First-principles data

With rSCAN, we obtain for the (111) surface of K2Te (space group Fm-3m) (14.3 Å film) (remark: doubtful: it includes the strain energy of another functional's geometry) a surface energy σ of 0.16 J/m².
With DFT-PBE, we obtain for the (111) surface of L12 Cu3Au (space group No. 221) (6.5 Å thin film) a workfunction of 4.85 eV.